crystal	space group	system	functional	result	experiment
LiNi2H3	I4/mmm	-	DFT (r2SCAN)	density 5.63 g/cm³; energy above competing phases 97 meV/atom; cohesive energy 3.12 eV/atom; states at Fermi level 0.33 per eV per atom	-
Na2SiO3	Cmc2_1	-	DFT (r2SCAN)	density 2.67 g/cm³; energy above competing phases -47 meV/atom; cohesive energy 5.11 eV/atom	density 2.614 g/cm³
CdZn3P8	C2	-	r²SCAN+rVV10	density 3.79 g/cm³; energy above competing phases 7 meV/atom; cohesive energy 3.17 eV/atom	-
Pd5Sn	Cmmm	-	DFT (r2SCAN)	density 11.53 g/cm³; energy above competing phases 6 meV/atom; cohesive energy 4.31 eV/atom; states at Fermi level 0.48 per eV per atom	-
LaCo4AlO3N	P4mm	-	DFT (r2SCAN)	density 6.77 g/cm³; energy above competing phases 359 meV/atom; states at Fermi level 0.23 per eV per atom	-
Mg30SnSe32	Pm-3m	-	r²SCAN+rVV10	density 4.29 g/cm³; energy above competing phases 25 meV/atom; cohesive energy 3.69 eV/atom	-
RbNdF4	R-3m	-	r²SCAN+U	density 4.60 g/cm³; energy above competing phases 50 meV/atom	-
K3BiO	P2_1/m	-	r²SCAN+rVV10	density 3.62 g/cm³; energy above competing phases 21 meV/atom; cohesive energy 2.61 eV/atom	-
CaNb4O11	P6_322	-	DFT (r2SCAN)	density 4.72 g/cm³; energy above competing phases 2 meV/atom; cohesive energy 6.71 eV/atom	-
Cs7Zn12GaSe16	P1	-	r²SCAN+rVV10	density 5.05 g/cm³; energy above competing phases 38 meV/atom; cohesive energy 3.02 eV/atom	-
ZnTcO3F3	R3	-	r²SCAN+rVV10	density 4.65 g/cm³; energy above competing phases 4 meV/atom; cohesive energy 4.43 eV/atom	-
MgZrTa2N4	P-3m1	-	DFT (r2SCAN)	density 10.27 g/cm³; energy above competing phases 69 meV/atom; cohesive energy 6.78 eV/atom; states at Fermi level 0.07 per eV per atom	-
AlOsNF6	C2/m	-	r²SCAN+rVV10	density 4.32 g/cm³; energy above competing phases 210 meV/atom; cohesive energy 4.78 eV/atom	-
CuTaS2	P3m1	no spin	DFT (r2SCAN)	density 7.81 g/cm³; cohesive energy 5.10 eV/atom; states at Fermi level 0.269 per eV per atom	-
Cs2S2	Immm	-	DFT (r2SCAN)	density 3.18 g/cm³; energy above competing phases -53 meV/atom; cohesive energy 2.95 eV/atom	density 3.83 g/cm³
PbCd2HfO6	P2_1/c	-	DFT (r2SCAN)	density 9.12 g/cm³; cohesive energy 4.76 eV/atom	-
Sr4Mg3	I4/mmm	-	DFT (r2SCAN)	density 2.51 g/cm³; energy above competing phases 62 meV/atom; cohesive energy 1.77 eV/atom; states at Fermi level 0.90 per eV per atom	-
RbCuSiTe2Se	C222_1	-	r²SCAN+rVV10	density 4.70 g/cm³; energy above competing phases 73 meV/atom; cohesive energy 3.42 eV/atom	-
Ti8P9	P-3m1	-	DFT (r2SCAN)	density 4.06 g/cm³; energy above competing phases 40 meV/atom; cohesive energy 5.19 eV/atom; states at Fermi level 0.42 per eV per atom	-
ordered Ba0.5Sr0.5SiN2	Cmc2_1	-	r²SCAN+rVV10	density 4.87 g/cm³; energy above competing phases 14 meV/atom; cohesive energy 5.56 eV/atom	-
BeSnF4	P3	-	r²SCAN+rVV10	density 3.92 g/cm³; cohesive energy 4.75 eV/atom	-
Ba2PdGe	P2_1/m	-	DFT (r2SCAN)	density 5.84 g/cm³; energy above competing phases 18 meV/atom; cohesive energy 3.69 eV/atom; states at Fermi level 0.11 per eV per atom	-
Ir2Zn2B	Immm	-	DFT (r2SCAN)	density 13.08 g/cm³; energy above competing phases 5 meV/atom; cohesive energy 5.01 eV/atom; states at Fermi level 0.19 per eV per atom	-
YbBe11Se12	P-31m	-	hybrid DFT (HSE06)	density 5.28 g/cm³; energy above competing phases 573 meV/atom	-